First-principles data

At the PBEsol level, a two-dimensional structure of ordered GaSe0.5S0.5 (+2% biaxial strain in its plane) shows a ⟨dNN⟩ of 2.423 Å, a height difference Δz between the highest and lowest atoms of 4.658 Å, a smallest first-neighbour distance of gallium of 2.391 Å and a maximum first-shell bond length around gallium of 2.466 Å.

At the rev-vdW-DF2 level, SnGeSSe in Pm (+1.5% shear strain between [010] and [100]) shows a ⟨dNN⟩ of 2.590 Å, a smallest first-neighbour distance of selenium of 2.611 Å and a maximum first-shell bond length around selenium of 2.809 Å.